Task: estimate the DFT-HSE06 result for a Ga DB backed by three N atoms near the GaN(0001)/Al2SiO5 interface (0.9 Å into the GaN from interface 1, the Ga face, (0001), of GaN against Al2SiO5, total charge 0, reaction: Ga-H → bare Ga + H on a nearby anion) (remark: one path at one site in one model; the products have a lower arrangement; not checked against measurements).
Answer: backward barrier 0.16 eV and energy of the final state relative to the initial state 1.93 eV

Q: What does r²SCAN with half a core hole give for an O atom (neighbours Zn at 1.94 Å (which has 4 O), Zn at 2.06 Å (4 O), In at 2.15 Å (5 O), In at 2.21 Å (5 O)) in a-InGaZnO (In:Ga:Zn = 4:2:3) (quenched sample no. 5, free of defects, convolved with a 1 eV broadening function, energies calibrated on the observed peak of ZnO) (remark: not checked against measurements; a learned potential made the glass)?
A: The O K-edge absorption cross section at the 1st of 4 peaks is 0.76 Mb, the maximum cross-section σ_max of O K-edge absorption peak 2 of 4 is 1.01 Mb, the photoabsorption cross-section σ at the 3rd of 4 O K-edge peaks is 1.02 Mb and the O K-edge XAS peak cross-section (peak 4 of 4) is 0.55 Mb.

Task: estimate the LAK on r²SCAN geometries result for a Zn atom (neighbours O at 1.87, 1.87 and 1.98 Å; nearest metal In at 3.12 Å; 2.34 Å from the defect) at an O vacancy (charge +2; the missing O was bonded to 1 In and 3 Zn; nearest metals Zn at 2.2 Å, In at 2.2 Å, Zn at 2.3 Å, Zn at 2.3 Å and In at 2.8 Å) in amorphous In-Ga-Zn oxide (In:Ga:Zn = 5:1:3) (remark: such values missed their lab check; a learned potential made the glass).
Answer: ⁶⁷Zn quadrupole coupling constant (C_Q) 50.2 MHz and electric-field-gradient (EFG) asymmetry η 0.55

Q: What does RPBE on r²SCAN geometries give for dissolved Ga in IrSi in Pnma (rich limits set by the pure elements or spontaneous vacancies, ignoring other compounds) (remark: not checked against measurements)?
A: The Q_int (equilibrium, Ir-rich, from the most stable site) is 2.96 eV and the Q_int (equilibrium, Si-rich, from the most stable site) is 2.71 eV.

Task: estimate the rev-vdW-DF2 result for Ir(CH3NC(CH3)NCH2)(CO)2 adsorbed on Ir(111) precovered with 23.6 B per nm² (1.61 nm² cell) (remark: the surface itself rearranges; the search may have missed a lower arrangement of the layer).
Answer: Bader charge on the adsorbate (net) -1.76 e, ΔWF on adsorption -1.06 eV and ω_max of the adsorbate (harmonic) 3059 cm^-1

Q: What does r²SCAN ΔSCF give for a metal with a share of the trapped electrons at interstitial H (charge -1; with two electrons trapped on metals) in amorphous In-Ga oxide (In:Ga = 1:1) (remark: not checked against measurements; a learned potential made the glass; without the cell's charged background, about 0.2 eV higher per unit of positive charge; some sites may ionize in a larger cell; most sites include a lasting rearrangement of the glass; most sites are probably less stable than at charge +1)?
A: The Ga 2p BE shift vs. the defect-free film's Ga mean (average of 11 Ga sites) is -0.60 eV, the minimum Ga 2p core-level binding-energy shift over 11 Ga sites (relative to the Ga mean in the defect-free film) is -1.21 eV and the Ga 2p BE shift vs. the defect-free film's Ga mean (highest of 11 sites occupied by Ga) is -0.18 eV.

Q: What does RPBE-D3//r²SCAN+rVV10 give for InMe3 adsorbed on Ge(110), with one H on each top Ge atom (adsorbed without dissociation, 0.74/nm²) (remark: not checked against measurements)?
A: The adsorption energy (negative if bound) is -0.45 eV.

Task: estimate the DFT-r2SCAN result for Hf_i at the 90° Shockley partial in Si (elemental silicon) in Fd-3m (Burgers vector 1/6⟨112⟩, line along ⟨110⟩, glide plane (111), core structure: glide set, with the single-period reconstruction, one defect per 15.4 Å of line) (remark: this method missed its lab check; the clean core has a lower form, which was corrected for).
Answer: dislocation binding energy of the defect with charge +1, positive if attractive 1.22 eV, dislocation binding energy of the defect with charge +2, positive if attractive 1.36 eV and dislocation binding energy of the defect with charge 0, positive if attractive 1.49 eV

Q: What does DFT-HSE06 give for an O vacancy with 2 N in place of 2 O beside it near the interface of HfO2 on Si(001) (0.3 Å inside the amorphous HfO2 layer from interface 1, the top (001) Si face) (remark: one site in one model; one charge is only metastable; the defect moves or rebonds away from this site; includes a wider rearrangement of the stack; its rebonding leaves an atom further out short of a bond; this method missed its lab check)?
A: The thermodynamic charge-state transition energy (0/-1) from the top of the silicon valence band is 3.16 eV and the thermodynamic charge-state transition energy (0/-2) from the top of the silicon valence band is 2.02 eV.

Q: What does DD-PBE0 on HSE06 geometries give for B-site Al in h-boron nitride in P63/mmc (at the measured lattice, charge -1, spin 1/2, about Cs symmetry, nucleus: N with 2 B at 1.41 Å and 1 Al at 1.78 Å, 3.63 Å from the atom with the most spin, mean of 2 alike) (remark: this charge is never the stable one)?
A: The ¹⁴N isotropic hyperfine coupling constant is 3.56 MHz, the ¹⁴N anisotropic hyperfine constant b (A∥ = a + 2b) is 0.53 MHz, the ¹⁴N quadrupole coupling constant e²qQ/h is -1.98 MHz and the local spin population from Voronoi analysis is 0.008 electrons.

Q: What does r²SCAN ΔSCF give for the O-Mg pair (O_{i}–Mg_{Si}) in 4H-carborundum (4H polytype, charge -2, on the Si site with 4 C at 1.88 to 1.89 Å and the C site with 4 Si at 1.88 to 1.90 Å, atom: C with 1 O at 1.42 Å, 2 Si at 1.76 Å and 1 Mg at 2.18 Å, 1.4 Å from the defect) (remark: such values missed their lab check)?
A: The C 1s core-level shift relative to the same site in the perfect crystal is -1.12 eV, the C 1s core-level shift with respect to the site-averaged pristine bulk value is -1.15 eV, the initial-state contribution to the C 1s core-level shift relative to the same site in the perfect crystal is -1.20 eV and the core-hole screening component of the carbon 1s XPS chemical shift vs. the same crystallographic site in the defect-free crystal is 0.08 eV.

Task: estimate the rev-vdW-DF2 result for a bilayer of BiTeBr (Te-Bi-Br from the bottom) in AbC BaC stacking (sites lettered from the bottom, anions in capitals) (remark: not checked against measurements).
Answer: out-of-plane potential difference (top minus bottom, in vacuum) -1553.7 mV, rigid-layer shear mode frequency 12.7 cm^-1 and layer-breathing phonon frequency with the layers treated as rigid 21.8 cm^-1

Task: estimate the r²SCAN molecular dynamics result for the recoil ejection of S from the surface of initially bare Cu(111), then modified (added S: 1.5 per nm²) (kick along the outward normal to the S atom, which has 3 S-Cu bonds to the surface and is outermost, 0.66 nm² cell at 0 K, one trajectory after a recoil of 5.005 eV).
Answer: displacement of S along the outward surface normal after 9.82 fs 0.52 Å, displacement of S along the outward surface normal after 22.25 fs 1.04 Å, displacement of S along the outward surface normal after 39.49 fs 1.57 Å, displacement of S along the outward surface normal after 63.18 fs 2.08 Å and displacement of S along the outward surface normal after 92.91 fs 2.52 Å

Q: What does PBEsol on HSE06 geometries give for the vacancy-Si pair (V_{O}–Si_{Hf}) in ordered Hf0.5Zr0.5O2 in Pc (polar orthorhombic, layer-by-layer Hf/Zr ordering on (001), defect charge +1, total spin 1/2, O site (nearest neighbors: 2 Hf + 2 Zr, avg. 2.19 Å), defect point group ≈ C1) (remark: this charge is never the stable one)?
A: The total spin population on the Hf atoms is 0.28 electrons, the total spin population on the O atoms is 0.31 electrons, the total spin population on the Si atoms is 0.00 electrons and the total spin population on the Zr atoms is 0.41 electrons.

Task: estimate the harmonic transition-state theory on r²SCAN+rVV10//rev-vdW-DF2 result for the reaction Ru(C2H4)Cl(CO)3* → RuCl(CO)3* + C2H4* on Al/Ru-terminated RuAl(110) (remark: the same calculation in rev-vdW-DF2 missed its lab check on barriers; a ligand is bound by another atom than usual; no saddle was found on the path; the slab's lower magnetic state isn't used).
Answer: lg(k_fwd/s⁻¹) at 200 °C 3.7, lg(k_fwd/s⁻¹) at 300 °C 6.1 and lg(k_fwd/s⁻¹) at 400 °C 7.8

Q: What does DFT-HSE06 give for a missing Si atom close to the SiO2/Si(111) heterointerface (Si side of interface 2, 7.8 Å in, site bound to 4 Si) (remark: one site in one model; this method missed its lab check)?
A: The isotropic 29Si hyperfine parameter at the most spin-polarized atom in charge state -1 is -356.9 MHz.